Simulation summary

| Formula | Symmetry | Method | Remark | Result |
|---|---|---|---|---|
| PrFe2GaSn | I4mm, #107 | DFT-LDA | 4f moments left out | density of states within about 0.2 eV of the Fermi level 1.075 states/eV per atom; spin polarisation near the Fermi level -52.62 %; largest spin moment on one atom 1.521 μB |
| CdAl4As4S | R3m | SCAN | - | mean electron mass 0.34 m_e |